{"formula": "CH3Br adsorbed on Si-terminated C54-TiSi2(111)", "xc": "detailed balance with unit sticking on optB88-vdW//rev-vdW-DF2", "remark": "the same calculation in rev-vdW-DF2 missed its lab check on binding energies", "base-10 logarithm of the desorption rate constant in s⁻¹ at 200 °C": 11.2, "base-10 logarithm of the desorption rate constant in s⁻¹ at 300 °C": 11.8, "base-10 logarithm of the desorption rate constant in s⁻¹ at 400 °C": 12.2}